DFT results

pristine monoclinic HfO₂(-111), surface O atom (bonded to 2 Hf, and to Zr of the adsorbate; level with the adsorbate-free surface's top heavy atom) beside the adsorbed product of the step Zr(NMe2)4 → Zr(NMe2)3* + NMe2*, surface coverage 0.76 nm⁻² by r2SCAN on r2SCAN+rVV10 geometries (remark: the product may have lower forms) → ground-state partial charge on O from Bader analysis -1.26 e, Bader atomic charge q(O) in the core-hole final state, hole charge counted -0.78 e
amorphous SiO₂ (OSiMe3: 2.1 nm⁻², OH: 2.1 nm⁻²), surface O atom (bonded to H and Si, and to Hf of the adsorbate; donating an H bond to O; 2.8 Å below the adsorbate-free surface's top heavy atom; one of 2 alike) beside intact adsorbed HfCl4, surface coverage 0.69 nm⁻² by r2SCAN on r2SCAN+rVV10 geometries (remark: one small patch, and a learned potential made the glass; the surface is metastable, as it has a lower form) → ground-state partial charge on O from Bader analysis -1.53 e, Bader atomic charge q(O) in the core-hole final state, hole charge counted -0.94 e
monoclinic zirconium(IV) oxide in #14, Cl–Mg defect pair (Cl_O–Mg_Zr), charge +3, on the O site with 3 Zr at 2.05 to 2.16 Å, atom: O with 1 Cl at 1.65 Å, 1 Mg at 2.18 Å and 2 Zr at 2.28 to 2.72 Å, 1.7 Å from the defect by r²SCAN → ground-state q_Bader(O) -0.95 e, Δq_Bader(O) relative to the pristine bulk 0.35 e
hydroxylated (001) face of anatase-phase TiO₂ bearing 4.7 terminal OH groups per square nanometer, surface O atom (bonded to 2 Ti, and to Si of the adsorbate; 0.7 Å below the adsorbate-free surface's top heavy atom) beside intact adsorbed SiCl4, surface coverage 0.78 nm⁻² by r2SCAN on r2SCAN+rVV10 geometries (remark: the real surface's full reconstruction is left out) → ground-state partial charge on O from Bader analysis -1.45 e, Bader atomic charge q(O) in the core-hole final state, hole charge counted -0.88 e